{"compound": "VSiC2", "space_group": "P3m1", "method": "GGA-PBEsol", "formation energy [eV/atom]": 0.04}
{"compound": "RbCd₄Bi₃", "space_group": "P4/mmm, No. 123", "method": "MACE-MPA-0 (machine-learned potential)", "formation energy [eV/atom]": -0.12}
{"compound": "ZnSb₂Te", "space_group": "R3m, No. 160", "method": "PBEsol+D3", "formation energy [eV/atom]": -0.08}
{"compound": "AgNaAl₂Te₄", "space_group": "I4̄, No. 82", "method": "AM05", "formation energy [eV/atom]": -0.43}
{"compound": "WMo₂CrC₄", "space_group": "Imm2, No. 44", "system": "Imm2 chemical order, 67% hetero-pairs", "method": "r²SCAN", "formation energy [eV/atom]": -0.09}
{"compound": "TaRe3Se6Te2", "space_group": "P-6m2", "method": "PET-OMat-S (machine-learned potential)", "remark": "doubtful: it includes the strain energy of another functional's geometry", "formation energy [eV/atom]": -0.14}
{"compound": "Hf₄N₃", "space_group": "C2/m, No. 12", "method": "PET-MAD-S 1.6 (machine-learned potential)", "formation energy [eV/atom]": -1.68}
{"compound": "Ni2Pd8Ga", "space_group": "C2/m", "method": "r²SCAN", "remark": "doubtful: it includes the strain energy of another functional's geometry", "formation energy [eV/atom]": -0.16}
{"compound": "Ag₂CdBr₂I₂", "space_group": "P1, No. 1", "method": "r²SCAN", "formation energy [eV/atom]": -0.70}
{"compound": "InAlW₂O₈", "space_group": "P3̄m1, No. 164", "method": "rSCAN", "remark": "doubtful: it includes the strain energy of another functional's geometry", "formation energy [eV/atom]": -2.33}
{"compound": "Hf₂NbGa", "space_group": "Cmcm, No. 63", "method": "r²SCAN", "formation energy [eV/atom]": -0.28}
{"compound": "Fe₂TeSeS₂", "space_group": "Pm, No. 6", "method": "r²SCAN", "formation energy [eV/atom]": -0.24}
{"compound": "Sn₃SeTe₂", "space_group": "P3̄m1, No. 164", "method": "rev-vdW-DF2", "formation energy [eV/atom]": -0.36}
{"compound": "Ti4HfSiN2", "space_group": "P-6m2", "method": "HSE", "formation energy [eV/atom]": -1.13}
{"compound": "TiMoSi₂C₄", "space_group": "P3m1, No. 156", "method": "mBEEF", "formation energy [eV/atom]": 0.07}
{"compound": "TiWCo₅RuAl₄", "space_group": "Pmmm, No. 47", "method": "r²SCAN", "remark": "doubtful: it includes the strain energy of another functional's geometry", "formation energy [eV/atom]": -0.44}
{"compound": "Mn₂Ag", "space_group": "I4/mmm, No. 139", "method": "r²SCAN", "remark": "not the ground state", "formation energy [eV/atom]": 0.12}
{"compound": "HfNiSi3", "space_group": "P2/m", "method": "HSE", "formation energy [eV/atom]": -0.58}
{"compound": "Zr₂IrPd₃Si₄", "space_group": "P4̄m2, No. 115", "method": "PET-OMat-S (machine-learned potential)", "formation energy [eV/atom]": -0.76}
{"compound": "Ru₂Ni₃Ag₃", "space_group": "Pmm2, No. 25", "method": "r²SCAN", "remark": "doubtful: it includes the strain energy of another functional's geometry", "formation energy [eV/atom]": 0.46}
{"compound": "Pt₅Au", "space_group": "P4/mmm, No. 123", "method": "vdW-DF-cx", "formation energy [eV/atom]": 0.03}
{"compound": "AgGaCl3Br", "space_group": "P1", "method": "PBEsol+D3(BJ)", "remark": "doubtful: it includes the strain energy of another functional's geometry", "formation energy [eV/atom]": -0.93}
{"compound": "BaNbP₂O₈", "space_group": "P3̄m1, No. 164", "method": "SevenNet-0 (machine-learned potential)", "formation energy [eV/atom]": -2.57}
{"compound": "PbCdTe2", "space_group": "P3m1", "method": "GGA-PBEsol", "formation energy [eV/atom]": -0.22}
{"compound": "SrP₆", "space_group": "Fddd, No. 70", "method": "SCAN+rVV10", "formation energy [eV/atom]": -0.17}
{"compound": "Cs2SiF6", "space_group": "Fm-3m", "method": "GGA-PBEsol", "formation energy [eV/atom]": -3.21, "experiment": "formation enthalpy -2801 kJ/mol (298 K)"}
{"compound": "Y₂NiGe₆", "space_group": "Amm2, No. 38", "method": "r²SCAN", "formation energy [eV/atom]": -0.56}
{"compound": "Ag₃VSSe₃", "space_group": "R3m, No. 160", "method": "BLYP", "remark": "doubtful: it includes the strain energy of another functional's geometry", "formation energy [eV/atom]": -0.41}
{"compound": "Pb2SiGe2", "space_group": "Cm", "method": "LAK", "remark": "doubtful: it includes the strain energy of another functional's geometry", "formation energy [eV/atom]": 0.27}
{"compound": "Y₄Ir₃Au", "space_group": "P4/mmm, No. 123", "method": "PET-OMat-S (machine-learned potential)", "formation energy [eV/atom]": -0.85}
{"compound": "Zr3S2Te4", "space_group": "P3m1", "method": "r2SCAN+D3(BJ)", "formation energy [eV/atom]": -1.32}
{"compound": "Ti₄Rh₄AsP₃", "space_group": "P4̄3m, No. 215", "method": "r²SCAN", "formation energy [eV/atom]": -1.07}